DFT results

We ran optB88-vdW on RbCuF6 (R-3m) (remark: doubtful: the gap is so narrow that the bands may be inverted) and found that its directional harmonic mean hole mass ⟨1/m_h*⟩⁻¹ is 3.954 m_0.